Relaxed structures from a DFT study of F on C's site at the Si core of the 90° Shockley partial in SiC (F-43m)

They can include metastable forms and reference structures, such as a clean host or a free molecule. Learned potentials proposed many of the starting structures, and made any amorphous part.

The defect in the dipole's cell (C287FSi288, charge +1), relaxed in r2SCAN:
576
Lattice="15.0888 -15.1411 0.0158 16.9147 15.1411 -0.0209 0 0 12.3218" pbc="T T T"
C 12.054 -10.416 0.01
Si 13.835 -9.779 0.009
C 8.443 -7.883 0.017
C 13.823 -7.885 0.007
Si 15.606 -7.254 0.006
C 15.644 -5.364 0.006
C 20.927 -5.38 0.005
Si 22.699 -4.784 0.022
Si 6.608 -4.688 0.012
Si 12.092 -4.723 0.003
Si 17.43 -4.733 0.003
C 22.754 -2.9 0.024
C 27.846 -2.917 0.008
C 6.544 -2.789 0.006
C 17.539 -2.844 0.002
Si 2.876 -2.195 0.011
Si 14.034 -2.205 0.005
C 2.614 -0.307 0.031
C 14.297 -0.31 0.005
Si 0.807 0.321 0.003
Si 6.035 0.37 0.012
C 16.281 2.212 0.001
C 27.267 2.157 0.006
Si 18.089 2.845 -0.004
Si 29.043 2.829 -0.007
Si 13.011 2.971 0.029
C 18.155 4.736 0.002
C 23.549 4.682 0.029
C 12.868 4.78 0.01
Si 25.352 5.33 0.005
Si 14.653 5.397 0.006
Si 19.956 5.358 0.006
C 9.342 7.236 -0.004
C 14.638 7.263 0.008
C 19.969 7.256 0.003
Si 11.105 7.854 0.02
Si 16.408 7.895 0.001
Si 21.76 7.891 0.008
C 11.082 9.712 0.047
C 16.365 9.778 -0.004
C 21.735 9.795 -0.003
Si 12.828 10.358 0.006
Si 18.131 10.412 -0.007
C 18.032 12.3 -0.015
Si 14.471 12.908 -0.017
Si 23.545 2.757 0.066
Si 24.524 -2.322 0.171
Si 10.791 -0.023 0.151
F 11.217 2.575 0.19
C 25.057 -0.5 0.607
Si 8.82 0.512 1.145
C 26.591 -0.494 1.316
C 8.455 2.332 1.445
C 13.051 -12.936 1.546
Si 14.811 -12.296 1.549
C 14.737 -10.407 1.548
C 20.028 -10.364 1.529
Si 16.502 -9.77 1.546
C 11.13 -7.89 1.548
C 16.49 -7.884 1.545
C 21.775 -7.879 1.536
Si 12.929 -7.257 1.549
Si 23.543 -7.289 1.549
Si 18.258 -7.248 1.543
C 12.966 -5.357 1.55
C 18.292 -5.368 1.543
C 7.545 -5.307 1.548
Si 20.065 -4.751 1.545
Si 9.361 -4.684 1.521
Si 14.77 -4.731 1.547
C 20.15 -2.868 1.54
C 9.402 -2.775 1.474
C 14.88 -2.837 1.55
Si 11.319 -2.177 1.519
Si 16.696 -2.205 1.542
C 22.173 -0.381 1.49
C 16.94 -0.317 1.528
Si 18.765 0.311 1.499
Si 30.172 0.312 1.511
C 3.256 2.23 1.532
C 18.962 2.201 1.53
Si 20.798 2.806 1.535
Si 4.971 2.91 1.514
Si 15.454 2.857 1.548
C 15.501 4.742 1.546
C 20.847 4.71 1.544
C 26.244 4.665 1.539
C 10.228 4.788 1.533
Si 6.687 5.41 1.506
Si 17.286 5.375 1.544
C 17.293 7.263 1.542
Si 19.076 7.895 1.541
C 13.714 9.751 1.55
C 19.043 9.79 1.536
Si 15.465 10.398 1.537
Si 20.824 10.433 1.535
C 15.371 12.281 1.524
Si 17.11 12.931 1.523
C 16.886 14.821 1.518
Si 11.131 -9.806 1.552
Si 7.543 -7.236 1.559
C 23.543 -5.446 1.558
Si 25.292 -4.835 1.625
C 3.828 -2.81 1.554
Si 21.925 -2.27 1.554
Si 26.966 -2.328 1.555
Si 5.616 -2.143 1.564
C 5.334 -0.253 1.609
C 11.806 -0.317 1.637
Si 3.475 0.343 1.562
Si 13.518 0.32 1.568
C 13.652 2.221 1.553
Si 26.269 2.727 1.552
Si 22.655 5.328 1.568
Si 11.998 5.395 1.56
C 11.99 7.245 1.558
C 22.666 7.25 1.55
Si 13.752 7.88 1.551
C 25.264 -2.995 1.715
C 24.384 2.107 1.657
Si 10.128 2.987 1.693
Si 23.921 0.233 1.87
C 9.104 -0.271 2.873
Si 8.599 -2.119 3.021
C 29.277 -0.336 3.011
Si 21.343 0.269 3.02
Si 27.401 0.265 2.964
Si 7.56 2.958 3.022
C 7.579 4.807 3.038
C 15.712 -12.927 3.088
Si 17.458 -12.285 3.091
C 12.05 -10.424 3.089
C 17.393 -10.402 3.085
Si 13.832 -9.784 3.087
Si 19.143 -9.756 3.08
C 8.442 -7.887 3.097
C 13.824 -7.889 3.087
C 19.13 -7.886 3.081
Si 15.606 -7.256 3.085
Si 20.891 -7.269 3.079
Si 10.238 -7.239 3.087
C 15.645 -5.366 3.085
C 20.903 -5.415 3.084
C 10.259 -5.317 3.077
Si 22.668 -4.843 3.091
Si 12.08 -4.717 3.091
Si 17.43 -4.734 3.083
Si 6.653 -4.641 3.093
C 22.677 -3.019 3.089
C 27.849 -2.903 3.103
C 12.162 -2.821 3.1
C 17.536 -2.847 3.082
C 6.645 -2.668 3.092
Si 2.868 -2.198 3.087
Si 14.022 -2.197 3.091
Si 19.326 -2.222 3.078
C 2.622 -0.307 3.086
C 14.312 -0.311 3.116
C 19.548 -0.334 3.058
Si 0.82 0.323 3.07
Si 10.881 0.331 3.094
Si 16.114 0.317 3.09
C 11.029 2.232 3.069
C 16.289 2.211 3.084
C 21.659 2.157 3.098
C 27.242 2.163 3.065
C 5.819 2.35 3.062
Si 18.095 2.843 3.077
Si 29.031 2.819 3.06
Si 12.804 2.862 3.093
C 12.851 4.737 3.087
C 18.162 4.736 3.081
C 23.546 4.681 3.13
Si 25.352 5.326 3.087
Si 9.335 5.411 3.085
Si 14.629 5.371 3.088
Si 19.961 5.36 3.084
C 14.631 7.247 3.087
C 9.341 7.255 3.079
C 19.978 7.265 3.081
Si 11.11 7.854 3.105
Si 16.401 7.887 3.083
Si 21.774 7.905 3.086
C 11.092 9.701 3.13
C 16.361 9.772 3.077
C 21.763 9.829 3.076
Si 12.828 10.362 3.096
Si 18.127 10.408 3.074
C 18.027 12.296 3.064
Si 14.466 12.918 3.056
Si 6.009 0.497 3.21
Si 23.534 2.758 3.187
Si 24.358 -2.346 3.268
C 23.846 -0.514 3.732
Si 8.108 0.505 4.237
C 22.306 -0.502 4.405
C 26.734 -0.38 4.548
C 8.438 2.321 4.54
C 13.037 -12.94 4.622
Si 14.805 -12.301 4.627
C 14.733 -10.411 4.628
C 20.027 -10.363 4.627
Si 11.15 -9.784 4.631
Si 16.499 -9.773 4.626
C 11.141 -7.878 4.626
C 16.487 -7.887 4.625
C 21.777 -7.877 4.618
Si 12.936 -7.253 4.627
Si 18.255 -7.252 4.622
Si 23.543 -7.277 4.637
Si 7.545 -7.234 4.637
C 12.974 -5.359 4.625
C 18.287 -5.374 4.624
C 23.545 -5.427 4.644
C 7.55 -5.301 4.633
Si 20.059 -4.764 4.622
Si 9.366 -4.669 4.623
Si 14.774 -4.732 4.626
C 20.136 -2.891 4.621
C 3.808 -2.831 4.623
C 14.886 -2.842 4.626
C 9.403 -2.734 4.621
Si 21.907 -2.327 4.612
Si 26.96 -2.27 4.633
Si 16.698 -2.205 4.622
Si 5.575 -2.148 4.626
C 16.944 -0.318 4.626
Si 3.415 0.334 4.644
Si 13.442 0.333 4.646
Si 18.747 0.315 4.606
Si 30.151 0.309 4.57
C 3.251 2.229 4.619
C 13.64 2.22 4.625
C 18.95 2.206 4.62
Si 15.43 2.848 4.623
Si 20.778 2.82 4.623
Si 26.339 2.807 4.638
Si 4.97 2.911 4.617
Si 10.189 2.905 4.609
C 15.495 4.735 4.624
C 20.841 4.721 4.629
C 26.279 4.71 4.623
C 10.218 4.768 4.607
Si 6.691 5.407 4.592
Si 11.987 5.377 4.631
Si 17.28 5.368 4.621
C 11.988 7.237 4.639
C 17.291 7.257 4.621
C 22.665 7.259 4.631
Si 13.751 7.872 4.629
Si 19.073 7.888 4.621
C 13.717 9.743 4.628
C 19.037 9.781 4.614
Si 15.464 10.399 4.617
Si 20.816 10.421 4.614
C 15.37 12.286 4.602
Si 17.111 12.932 4.601
C 16.888 14.824 4.583
Si 25.301 -4.823 4.684
C 25.279 -2.974 4.74
Si 11.296 -2.166 4.651
C 5.163 -0.282 4.677
C 11.578 -0.273 4.697
C 24.557 2.141 4.742
Si 22.649 5.341 4.65
Si 24.989 0.26 4.955
C 7.828 -0.284 5.951
Si 8.322 -2.143 6.092
C 19.637 -0.337 6.105
C 29.36 -0.34 6.126
Si 21.516 0.26 6.05
Si 27.567 0.264 6.082
C 21.69 2.158 6.14
C 5.869 2.257 6.139
C 11.076 2.339 6.145
Si 7.577 2.935 6.091
C 7.577 4.791 6.122
Si 9.339 5.395 6.141
C 18.031 12.298 6.146
Si 14.471 12.909 6.143
C 15.706 -12.928 6.169
Si 17.451 -12.284 6.168
C 12.054 -10.417 6.172
C 17.392 -10.397 6.166
Si 13.835 -9.78 6.17
Si 19.141 -9.74 6.159
C 8.443 -7.881 6.178
C 13.824 -7.886 6.168
C 19.136 -7.868 6.162
Si 15.606 -7.255 6.167
Si 10.242 -7.243 6.165
Si 20.902 -7.249 6.159
C 15.646 -5.364 6.167
C 20.927 -5.379 6.166
C 10.273 -5.329 6.152
Si 22.699 -4.783 6.182
Si 6.602 -4.696 6.172
Si 12.093 -4.72 6.163
Si 17.431 -4.733 6.165
C 22.754 -2.9 6.185
C 27.846 -2.916 6.169
C 6.526 -2.803 6.166
C 12.197 -2.826 6.162
C 17.539 -2.844 6.163
Si 2.874 -2.197 6.171
Si 14.035 -2.202 6.165
Si 19.338 -2.22 6.154
C 2.614 -0.309 6.19
C 14.295 -0.313 6.167
Si 0.807 0.321 6.163
Si 16.097 0.321 6.155
Si 6.048 0.359 6.171
C 16.278 2.212 6.164
C 27.267 2.157 6.167
Si 18.083 2.844 6.158
Si 23.545 2.757 6.227
Si 29.043 2.829 6.155
Si 12.829 2.899 6.163
C 18.154 4.735 6.163
C 23.549 4.683 6.191
C 12.869 4.763 6.167
Si 25.353 5.331 6.166
Si 14.634 5.381 6.165
Si 19.953 5.356 6.167
C 9.34 7.244 6.156
C 14.637 7.256 6.168
C 19.967 7.254 6.164
Si 11.105 7.857 6.18
Si 16.404 7.891 6.162
Si 21.758 7.888 6.168
C 11.082 9.715 6.208
C 16.364 9.775 6.157
C 21.732 9.79 6.158
Si 12.829 10.358 6.167
Si 18.129 10.41 6.154
Si 24.524 -2.322 6.332
Si 10.916 0.488 6.297
C 25.057 -0.5 6.768
Si 8.813 0.499 7.319
C 26.591 -0.494 7.478
C 9.411 -2.732 7.61
C 8.442 2.317 7.616
Si 10.185 2.952 7.646
C 13.051 -12.936 7.707
Si 14.811 -12.296 7.71
C 14.738 -10.408 7.709
C 20.027 -10.366 7.687
Si 11.131 -9.805 7.713
Si 16.502 -9.771 7.707
C 11.131 -7.888 7.708
C 16.491 -7.885 7.706
C 21.774 -7.879 7.696
Si 12.93 -7.256 7.709
Si 23.541 -7.287 7.706
Si 7.546 -7.231 7.721
Si 18.258 -7.248 7.703
C 12.968 -5.355 7.709
C 18.292 -5.368 7.704
C 23.543 -5.444 7.72
C 7.551 -5.297 7.709
Si 20.066 -4.751 7.706
Si 9.369 -4.665 7.671
Si 14.772 -4.73 7.708
C 20.151 -2.868 7.701
C 3.825 -2.813 7.716
C 14.88 -2.835 7.711
Si 21.925 -2.271 7.715
Si 26.966 -2.328 7.716
Si 11.34 -2.163 7.688
Si 16.697 -2.204 7.702
Si 5.61 -2.147 7.727
C 22.174 -0.382 7.651
C 11.76 -0.303 7.747
C 16.939 -0.316 7.689
Si 3.474 0.342 7.72
Si 13.505 0.323 7.725
Si 18.764 0.311 7.661
Si 30.172 0.312 7.672
C 3.254 2.228 7.69
C 13.645 2.219 7.709
C 18.958 2.2 7.693
Si 26.269 2.728 7.713
Si 20.796 2.806 7.697
Si 4.968 2.906 7.666
Si 15.428 2.852 7.703
C 15.496 4.738 7.705
C 20.847 4.71 7.705
C 26.244 4.666 7.701
C 10.22 4.797 7.692
Si 22.656 5.33 7.729
Si 6.686 5.409 7.658
Si 11.992 5.387 7.7
Si 17.279 5.371 7.703
C 11.989 7.244 7.717
C 17.291 7.26 7.703
C 22.668 7.253 7.711
Si 13.75 7.877 7.708
Si 19.074 7.893 7.702
C 13.714 9.75 7.71
C 19.041 9.788 7.697
Si 15.464 10.397 7.698
Si 20.822 10.431 7.696
C 15.371 12.281 7.685
Si 17.11 12.93 7.684
C 16.886 14.821 7.678
Si 25.292 -4.835 7.786
C 5.335 -0.258 7.767
C 24.384 2.108 7.819
C 25.264 -2.995 7.877
Si 23.922 0.233 8.031
C 9.094 -0.274 9.054
Si 27.401 0.265 9.125
Si 7.539 2.955 9.14
C 15.712 -12.927 9.249
C 12.05 -10.423 9.25
C 17.393 -10.402 9.246
Si 13.833 -9.783 9.248
Si 19.143 -9.757 9.238
C 13.824 -7.889 9.247
C 19.131 -7.886 9.242
Si 15.606 -7.256 9.246
Si 20.891 -7.269 9.239
Si 10.238 -7.233 9.246
C 15.646 -5.366 9.246
C 20.904 -5.415 9.245
C 10.259 -5.306 9.233
Si 12.082 -4.71 9.248
Si 17.43 -4.734 9.244
C 17.537 -2.847 9.242
Si 2.868 -2.198 9.25
Si 19.327 -2.223 9.239
Si 8.599 -2.115 9.183
C 2.622 -0.307 9.245
C 19.548 -0.334 9.219
C 29.278 -0.337 9.172
Si 0.819 0.322 9.23
Si 10.869 0.327 9.24
Si 16.109 0.318 9.249
Si 21.343 0.269 9.181
C 11.019 2.225 9.191
C 16.276 2.212 9.245
C 27.243 2.163 9.226
C 5.804 2.35 9.222
Si 18.089 2.843 9.238
Si 29.032 2.819 9.221
Si 12.793 2.863 9.232
C 12.846 4.736 9.244
C 18.16 4.736 9.241
C 7.573 4.805 9.195
Si 25.353 5.328 9.248
Si 9.326 5.417 9.207
Si 14.626 5.37 9.241
Si 19.96 5.36 9.244
C 14.629 7.246 9.247
C 9.339 7.257 9.243
C 19.978 7.265 9.242
Si 16.4 7.886 9.242
Si 21.774 7.906 9.247
C 16.361 9.771 9.238
C 21.764 9.83 9.237
Si 18.126 10.408 9.235
C 18.027 12.296 9.226
Si 14.466 12.918 9.217
Si 17.458 -12.286 9.251
C 8.443 -7.884 9.258
Si 22.668 -4.843 9.253
Si 6.654 -4.639 9.256
C 22.677 -3.019 9.251
C 27.849 -2.903 9.264
C 12.166 -2.81 9.258
C 6.647 -2.667 9.252
Si 14.025 -2.194 9.255
C 14.305 -0.305 9.276
C 21.659 2.157 9.258
Si 23.534 2.758 9.348
C 23.546 4.682 9.29
Si 11.11 7.852 9.261
C 11.091 9.699 9.291
Si 12.828 10.361 9.255
Si 24.358 -2.346 9.429
Si 5.998 0.496 9.368
C 23.846 -0.514 9.894
Si 8.084 0.496 10.396
Si 10.035 2.989 10.478
C 22.306 -0.502 10.566
C 26.734 -0.381 10.709
Si 30.152 0.309 10.731
C 8.396 2.319 10.7
Si 6.687 5.409 10.748
C 16.888 14.824 10.744
C 13.037 -12.939 10.783
Si 14.805 -12.301 10.788
C 14.734 -10.411 10.789
C 20.026 -10.361 10.787
Si 11.149 -9.782 10.791
Si 16.5 -9.773 10.787
C 11.14 -7.876 10.785
C 16.488 -7.887 10.786
C 21.777 -7.878 10.78
Si 12.935 -7.251 10.786
Si 18.255 -7.253 10.783
Si 23.543 -7.279 10.799
Si 7.545 -7.233 10.799
C 12.972 -5.356 10.783
C 18.287 -5.375 10.785
C 23.545 -5.429 10.806
C 7.55 -5.301 10.795
Si 20.059 -4.764 10.784
Si 25.301 -4.824 10.845
Si 9.365 -4.67 10.784
Si 14.773 -4.731 10.786
C 20.136 -2.892 10.782
C 3.811 -2.829 10.785
C 14.887 -2.84 10.786
C 9.406 -2.741 10.774
Si 21.907 -2.327 10.773
Si 26.96 -2.271 10.793
Si 11.29 -2.164 10.822
Si 16.699 -2.205 10.782
Si 5.582 -2.146 10.792
C 5.158 -0.279 10.838
C 11.617 -0.255 10.822
C 16.943 -0.318 10.784
Si 3.411 0.334 10.805
Si 13.444 0.336 10.808
Si 18.746 0.315 10.766
C 3.249 2.229 10.781
C 13.602 2.227 10.799
C 18.949 2.206 10.779
Si 20.779 2.821 10.783
Si 26.339 2.807 10.799
Si 4.965 2.914 10.778
Si 15.435 2.856 10.786
C 15.494 4.74 10.784
C 20.841 4.721 10.789
C 26.279 4.711 10.783
C 10.219 4.766 10.774
Si 22.65 5.342 10.811
Si 11.995 5.378 10.778
Si 17.284 5.371 10.781
C 11.986 7.232 10.8
C 17.291 7.258 10.782
C 22.665 7.26 10.792
Si 13.751 7.872 10.787
Si 19.074 7.89 10.782
C 13.716 9.742 10.789
C 19.039 9.782 10.775
Si 15.464 10.399 10.777
Si 20.818 10.424 10.776
C 15.37 12.286 10.763
Si 17.111 12.932 10.763
C 25.279 -2.975 10.902
C 24.557 2.141 10.903
Si 24.989 0.26 11.116
C 7.814 -0.248 12.119
Si 21.516 0.26 12.21
Si 27.567 0.264 12.243
C 15.706 -12.927 12.331
Si 17.452 -12.284 12.332
C 17.393 -10.397 12.328
Si 19.141 -9.739 12.322
C 19.136 -7.868 12.323
Si 10.241 -7.244 12.326
Si 20.902 -7.25 12.321
C 10.271 -5.332 12.315
C 12.205 -2.834 12.322
Si 19.337 -2.22 12.315
Si 8.364 -2.123 12.267
C 19.637 -0.337 12.265
C 29.36 -0.34 12.287
Si 16.1 0.319 12.315
C 21.69 2.158 12.3
C 5.865 2.265 12.304
Si 7.565 2.951 12.26
C 7.574 4.796 12.284
Si 9.331 5.391 12.312
